DFT results

the Fe-Mn-Ni compound FeMn2Ni [P2/m] was studied in PBEsol (remark: doubtful), where its average distance from the Mn site to its 12 nearest neighbors equals 2.467 Å.